Computed values

compound & system & theory & remark & result \\
\hline
α-cristobalite SiO2(101) surface with a single-silanol density of 4.9 nm⁻² & reaction O-H* + SiMe3(OMe) + MeNH2 → O-SiMe3* + MeOH + MeNH2 (first ligand exchange), 1.63 nm² simulation cell & r2SCAN+rVV10 & the saddle may be that of another motion & difference in zero-point energy between the transition state and the adsorbed state -0.01 eV; ZPE(TS) − ZPE(separated reactants) 0.03 eV \\
otherwise clean Si(001)-2×1 & reaction AsH* → As* + H* (decomposition of an adsorbed fragment; the group's H moves to a surface Si atom that is two bonds from its site) bridging the two atoms of one dimer (Si and Si), 2.36 nm² cell & r2SCAN+rVV10 & - & ZPVE correction to the activation barrier -0.08 eV \\